Q: What does HSE12s give for MnNi<sub>5</sub> (space group P-62m) (-1.5% equibiaxial strain in (0001))?
A: The calculated bandgap energy is 0.00 eV.